First-principles data

Q: What does HSE give for CuCo$_{3}$Sb$_{12}$ in R-3?
A: The calculated band gap with SOC is 0.00 eV.

Task: estimate the r2SCAN+U+rVV10 result for VI$_{2}$Br in C2/m.
Answer: nearest-neighbour bond length d(V–Br) 2.58 Å and nearest-neighbour bond length d(V–I) 2.71 Å

Q: What does r²SCAN give for Ca2MnRh4P3 in P-4m2?
A: The net magnetization is 0.00 μ_B/atom.

Q: What does r²SCAN give for Ga$_{5}$Cu$_{2}$Ti$_{4}$ in P2/m?
A: The EFG V$_{zz}$ (Cu) is -3.00 ×10²¹ V/m², the EFG asymmetry parameter η at the Cu site is 0.83, the absolute value of eQV_zz/h at the copper nucleus is 16.0 MHz and the max. NQR freq. (Cu) is 8.86 MHz.